Computed values

Q: What does r2SCAN give for La5YAl6 (Immm)?
A: The elastic tensor component C44 is 53.6 GPa, the elastic tensor component C55 is 10.7 GPa and the elastic tensor component C66 is 51.6 GPa.

Task: estimate the r2SCAN result for GaAuAgMg (F-43m).
Answer: elastic tensor component C11 103 GPa, elastic tensor component C12 91.3 GPa and elastic tensor component C44 47.5 GPa

Task: estimate the r2SCAN result for Sc5ZnSe4 (I4/m).
Answer: elastic tensor component C11 165 GPa, elastic tensor component C12 43.4 GPa, elastic tensor component C13 28.3 GPa, elastic tensor component C33 198 GPa, elastic tensor component C44 38.7 GPa and elastic tensor component C66 48.9 GPa

Task: estimate the r²SCAN+rVV10 result for Ca3Sb2 (Pnma).
Answer: elastic tensor component C44 26.8 GPa, elastic tensor component C55 26.6 GPa and elastic tensor component C66 28.4 GPa

Task: estimate the r2SCAN result for GaPt2Y (P63/mmc).
Answer: elastic tensor component C11 211 GPa, elastic tensor component C12 139 GPa, elastic tensor component C13 95.0 GPa, elastic tensor component C33 197 GPa and elastic tensor component C44 54.1 GPa

Q: What does r²SCAN+rVV10 give for Sn6Te5S (C2/m)?
A: The elastic tensor component C44 is 48.2 GPa, the elastic tensor component C55 is 49.1 GPa, the elastic tensor component C66 is 32.3 GPa, the elastic tensor component C15 is -23.3 GPa, the elastic tensor component C25 is 23.3 GPa and the elastic tensor component C35 is -0.4 GPa.

Experiment gives CoSi2 (Fm-3m) a C11 of 225 GPa (single crystal, 298 K, ultrasonic), a C12 of 138 GPa (single crystal, 298 K, ultrasonic) and a C44 of 84 GPa (single crystal, 298 K, ultrasonic).
Task: estimate the r2SCAN result for fluorite-type CoSi2 (Fm-3m).
Answer: elastic tensor component C11 270 GPa, elastic tensor component C12 163 GPa and elastic tensor component C44 104 GPa

Task: estimate the r2SCAN result for La6ScIn (P4/mmm).
Answer: elastic tensor component C11 48.8 GPa, elastic tensor component C12 21.9 GPa, elastic tensor component C13 22.1 GPa, elastic tensor component C33 52.3 GPa, elastic tensor component C44 22.3 GPa and elastic tensor component C66 23.9 GPa